Calculated properties

single W atom on freestanding pristine monolayer GaSe by RPBE on r2SCAN+rVV10 geometries (remark: the same calculation in r2SCAN+rVV10 missed its lab check; the top is a crossing of two electronic states) => E_TS (through-sheet penetration, free atom = 0) -0.27 eV
one Ir atom on substrate-free graphene with a V_6 hole (one C6 ring removed) and one F attached to each of its 6 rim atoms by RPBE on r2SCAN+rVV10 geometries (remark: the same calculation in r2SCAN+rVV10 missed its lab check; the highest hop lies on one face, not in the crossing) => E_TS (through-sheet penetration, free atom = 0) 0.21 eV, transition-state energy of through-layer migration, adatom on the pristine layer as reference 0.86 eV
Au single atom on freestanding graphene with a V_6 hole (one C6 ring removed) edged by 6 substitutional O atoms by RPBE on r2SCAN+rVV10 geometries (remark: the same calculation in r2SCAN+rVV10 missed its lab check; the saddle is unconfirmed) => E_TS (through-sheet penetration, free atom = 0) 0.84 eV, transition-state energy of through-layer migration, adatom on the pristine layer as reference 0.63 eV
single W atom on freestanding monolayer 1H-MoS₂ with an O_S substitutional defect in the upper face by HSE06+rVV10 on r2SCAN+rVV10 geometries (remark: the same calculation in r2SCAN+rVV10 missed its lab check; the atom pulls one of the sheet's from its place) => E_TS (through-sheet penetration, free atom = 0) -1.01 eV, transition-state energy of through-layer migration, adatom on the pristine layer as reference 0.83 eV
single O atom on freestanding 1L h-BN with one V_B defect by rev-vdW-DF2 on r2SCAN+rVV10 geometries (remark: r2SCAN+rVV10 missed the one such barrier measured; a lower path may be missing; partly strain, at r2SCAN+rVV10's lattice constant) => relative energy ΔE at the permeation TS (vs. free atom) -5.19 eV, energy relative to ½ O2 (at the transition state for passing through) -2.12 eV, energy relative to an adatom on the pristine sheet (at the transition state for passing through) -3.25 eV
one Mn atom on free-standing monolayer 1T-PtS2 with two S vacancies, one in each face and as close as they can be by RPBE on r2SCAN+rVV10 geometries (remark: the same calculation in r2SCAN+rVV10 missed its lab check; the empty opening is metastable) => E_TS (through-sheet penetration, free atom = 0) -2.22 eV, transition-state energy of through-layer migration, adatom on the pristine layer as reference 0.05 eV
single Cr atom on freestanding pristine monolayer InSe by HSE06+rVV10 on r2SCAN+rVV10 geometries (remark: the same calculation in r2SCAN+rVV10 missed its lab check; the top is a crossing of two electronic states) => E_TS (through-sheet penetration, free atom = 0) -0.56 eV
one Li atom on a free-standing 1H-WS₂ monolayer with an S tetravacancy, two adjacent sites vacant in both the top and bottom faces by HSE06+rVV10 on r2SCAN+rVV10 geometries (remark: the same calculation in r2SCAN+rVV10 missed its lab check; the top is a crossing of two electronic states) => E_TS (through-sheet penetration, free atom = 0) 0.23 eV, transition-state energy of through-layer migration, adatom on the pristine layer as reference 1.65 eV